SrBiO2I (Cmcm), -1.5% uniaxial strain along [100], other dimensions held by DFT (PBEsol) → mean distance to the nearest neighbour 2.522 Å, shortest distance from Sr to its first shell of neighbours 2.454 Å, longest distance from Sr to its first shell of neighbours 2.454 Å
Pd2Pt3Ni3 (Pmmm), on the lattice of Fe2Pt3Ni3 by DFT (PBEsol) → mean distance to the nearest neighbour 2.554 Å, mean distance from the Pd site to its 12 nearest neighbours 2.611 Å
WS2, sheet, +1% biaxial strain in its plane by DFT (PBE) → mean distance to the nearest neighbour 2.432 Å, height between the outermost atoms 3.471 Å, shortest distance from W to its first shell of neighbours 2.408 Å, longest distance from W to its first shell of neighbours 2.798 Å
In2Ga3AlN6 (Pm), +1.5% biaxial strain in the (001) plane, other dimensions held by DFT (PBE) → mean distance to the nearest neighbour 1.993 Å, shortest distance from In to its first shell of neighbours 2.123 Å, longest distance from In to its first shell of neighbours 2.204 Å
one-dimensional long-period superstructure PdCu3 (P4/mmm), +1.8% shear strain between [001] and [100] by DFT (PBEsol) → mean distance to the nearest neighbour 2.557 Å, shortest distance from Cu to its first shell of neighbours 2.551 Å, longest distance from Cu to its first shell of neighbours 2.611 Å
C54 titanium disilicide (Fddd, #70), -2.4% biaxial strain in the (010) plane, other dimensions held by DFT (PBE) → mean distance to the nearest neighbour 2.485 Å, shortest distance from Ti to its first shell of neighbours 2.499 Å, longest distance from Ti to its first shell of neighbours 2.781 Å
rock-salt yttrium arsenide (Fm3̄m, #225), on the lattice of ErAs by DFT (PBEsol) → mean distance to the nearest neighbour 2.864 Å, mean distance from the Y site to its 6 nearest neighbours 2.864 Å
Ba₂PCl (R3̄m, #166), +4.5% uniaxial strain along [1-100], other dimensions held by DFT (LDA) → mean distance to the nearest neighbour 3.181 Å, shortest distance from P to its first shell of neighbours 3.140 Å, longest distance from P to its first shell of neighbours 3.187 Å
ZrSeTe, sheet, +1.5% biaxial strain in its plane by DFT (PBEsol) → mean distance to the nearest neighbour 2.746 Å, height between the outermost atoms 3.318 Å, shortest distance from Te to its first shell of neighbours 2.909 Å, longest distance from Te to its first shell of neighbours 2.909 Å
La4O3Se3 (P2/m), on the lattice of La4O3S3 by DFT (PBEsol) → mean distance to the nearest neighbour 2.546 Å, mean distance from the Se site to its first shell of neighbours 2.900 Å
Sc4Ga3BN8 (Pm), on the lattice of In4Ga3BN8 by DFT (PBE) → mean distance to the nearest neighbour 1.925 Å, mean distance from the Sc site to its 4 nearest neighbours 2.127 Å
Sn₂ZnMgO₆ (R3, #146), +3% biaxial strain in the (11-20) plane, other dimensions held by DFT (PBE) → mean distance to the nearest neighbour 2.077 Å, shortest distance from Zn to its first shell of neighbours 2.058 Å, longest distance from Zn to its first shell of neighbours 2.085 Å
sodium hexafluoroantimonate (Fm3̄m, #225), +1.6% uniaxial strain along [110], other dimensions held by DFT (PBEsol) → mean distance to the nearest neighbour 1.959 Å, shortest distance from F to its first shell of neighbours 1.910 Å, longest distance from F to its first shell of neighbours 1.910 Å
GeSSe, 2D sheet by DFT (PBEsol) → mean distance to the nearest neighbour 2.447 Å, height between the outermost atoms 3.044 Å, lattice constant a 3.474 Å, lattice constant b 6.034 Å, mean distance from the Ge site to its 6 nearest neighbours 2.478 Å
Nb₂Ca₄O₉ (P3̄m1, #164), on the lattice of Sr4Nb2O9 by DFT (r2SCAN) → mean distance to the nearest neighbour 2.105 Å, mean distance from the Ca site to its first shell of neighbours 2.624 Å
AlV₆Sb (Pm3̄, #200) by DFT (PBE) (remark: doubtful) → mean distance to the nearest neighbour 2.415 Å
Si₆CGe₅ (P3m1, #156), +3% biaxial strain in the (0001) plane, other dimensions held by DFT (PBEsol) → mean distance to the nearest neighbour 2.318 Å, shortest distance from Si to its first shell of neighbours 1.902 Å, longest distance from Si to its first shell of neighbours 2.426 Å
platinum dibismuthide (I4/mmm, #139), +2% biaxial strain in the (001) plane, other dimensions held by PBE+D3(BJ) → mean distance to the nearest neighbour 2.992 Å, shortest distance from Bi to its first shell of neighbours 2.992 Å, longest distance from Bi to its first shell of neighbours 2.992 Å
ZnCdO₂ (P4mm, #99), on the lattice of CdSnO2 by rev-vdW-DF2 → mean distance to the nearest neighbour 2.061 Å, mean distance from the Zn site to its 4 nearest neighbours 2.009 Å
FePd (C2/m, #12), on the lattice of NiFe by DFT (PBEsol) → mean distance to the nearest neighbour 2.403 Å, mean distance from the Pd site to its 12 nearest neighbours 2.492 Å
SnZnSc₂O₆ (P6̄m2, #187), on the lattice of Sc2CdSnO6 by DFT (PBEsol) → mean distance to the nearest neighbour 2.057 Å, mean distance from the Zn site to its 3 nearest neighbours 2.037 Å
SrNaIn2 (Fm-3m), -2.4% uniaxial strain along [110], other dimensions held by DFT (PBE) → mean distance to the nearest neighbour 3.348 Å, shortest distance from In to its first shell of neighbours 3.337 Å, longest distance from In to its first shell of neighbours 3.435 Å
WIn₆SSe₄, 2D sheet by PBE+D3(BJ) → mean distance to the nearest neighbour 2.618 Å, lattice constant a 3.634 Å, lattice constant b 11.66 Å, mean distance from the W site to its 3 nearest neighbours 2.642 Å
Al2SeS, sheet by DFT (PBEsol) → mean distance to the nearest neighbour 2.380 Å, height between the outermost atoms 4.837 Å, lattice constant a 3.629 Å, mean distance from the Al site to its 4 nearest neighbours 2.431 Å